Crystal; Space group; Method; Remark; Maximum zone-center phonon frequency (no LO-TO splitting) [cm-1]
tetragonal AlCuNi; I4mm; PBEsol; without LO-TO splitting; 313